crystal & space group & case & observed & method & calculated bandgap energy [eV] \\
\hline
Na$_{2}$O$_{2}$ & P4/mbm, no. 127 & - & - & hybrid DFT (HSE06) & 3.98 \\
Ca3AsBr3 & Pm-3m & - & - & DD-r2SCANH with spin-orbit coupling & 3.05 \\
La$_{2}$ThO$_{4}$Te & P4/mmm, no. 123 & - & - & DD-r2SCANH with spin-orbit coupling & 3.12 \\
MgRh$_{6}$P$_{4}$ & P$\bar{6}$m2, no. 187 & - & - & DFT-PBE & 0.00 \\
KN3 & C2/m & - & - & DFT (r2SCAN) & 4.47 \\
cubic elpasolite Cs$_{2}$LiLaBr$_{6}$ & - & - & - & hybrid DFT (HSE06) & 5.32 \\
Te$_{2}$SeO$_{7}$ & Pmn2$_{1}$, no. 31 & - & - & r2SCAN+rVV10 & 3.64 \\
TlGaBr$_{2}$F$_{2}$ & P4/mmm, no. 123 & - & - & DFT (r2SCAN) & 3.14 \\
LiBaSb & P$\bar{6}$m2, no. 187 & - & - & DD-RSH-CAM with spin-orbit coupling & 1.24 \\
InAl$_{3}$(BO$_{3}$)$_{4}$ & R32, no. 155 & - & - & hybrid DFT (HSE06) & 4.88 \\
Ca(IO3)2 & P21 & - & - & G0W0 with spin-orbit coupling & 6.30 \\
Ta$_{2}$NbN$_{5}$ & Cmcm, no. 63 & - & - & hybrid DFT (HSE06) & 2.04 \\
Li₂MnO₆W & R-3 & - & - & DFT (r2SCAN) & 1.52 \\
MgHfF$_{6}$ & R$\bar{3}$, no. 148 & - & - & hybrid DFT (HSE06) & 9.92 \\
NaLuO2 & R-3m & - & - & hybrid DFT (HSE06) & 5.49 \\
LaSbSiO6 & P312 & - & - & hybrid DFT (HSE06) & 5.80 \\
Mg$_{2}$ZnBN$_{3}$ & P6$_{3}$/mmc, no. 194 & - & - & hybrid DFT (HSE06) & 2.10 \\
SrMg$_{5}$As$_{4}$ & P2/m, no. 10 & - & - & hybrid DFT (HSE06) & 1.83 \\
Li2GeF6 & P321 & - & - & hybrid DFT (HSE06) & 9.09 \\
SbBr$_{3}$ & Pnma, no. 62 & - & - & hybrid DFT (HSE06) & 3.84 \\
TlSH & P2$_{1}$/m, no. 11 & - & - & DD-r2SCANH with spin-orbit coupling & 1.71 \\
MgSbSe$_{2}$I & C2/m, no. 12 & - & - & DD-r2SCANH with spin-orbit coupling & 2.04 \\
RaBaZnN2 & P4/nmm & - & - & hybrid DFT (HSE06) & 1.26 \\
PbTeO$_{3}$ & P2$_{1}$/c, no. 14 & - & - & G0W0 with spin-orbit coupling & 3.65 \\
TiPN$_{3}$ & Cc, no. 9 & - & - & DD-r2SCANH & 2.97 \\
CaInSnH & P3m1, no. 156 & - & - & hybrid DFT (HSE06) & 0.53 \\
PbBiAsTe & P4/mmm & - & - & vdW-DF3-opt2 & 0.00 \\
beta-NaFeO2-type ZnGeN$_{2}$ & - & - & band gap = 3.2 eV & hybrid DFT (HSE06) & 3.30 \\
Zn5Zr2Se4Cl10 & P2 & - & - & HSE06+D3 & 2.92 \\
NaZrTcH$_{6}$ & F$\bar{4}$3m, no. 216 & - & - & DFT (r2SCAN) & 2.30 \\
LaCoN$_{3}$ & C2/m, no. 12 & - & - & DD-r2SCANH with spin-orbit coupling & 1.34 \\
BiCd2As3Cl4 & Pm & start: r²SCAN & - & GW (G₀W₀@r2SCAN) & 1.63 \\